formula & system & method & remark & shortest Cu-Al distance from the solute [Å] & shortest Cu-Si distance from the solute [Å] & shortest Cu-Ni distance from the solute [Å] & shortest Cu-C distance from the solute [Å] & Bader charge of the Cu solute [e] & Hirshfeld magnetic moment of the Cu solute [μB] \\
\hline
Cu substituting for Ni at the coincidence interface of NiAl(110) with Si-terminated 3C-SiC(111) & ground-state solute site, one solute per 1.16 nm² of interface, lattice-matched at 10:14 surface cells with a 10.9° twist, SiC strained by 1.4% and -0.6% & DFT (r2SCAN) & an idealized interface, with no sites tried inside the SiC & 2.49 & 2.65 & 2.75 & 3.13 & -0.84 & 0.00 \\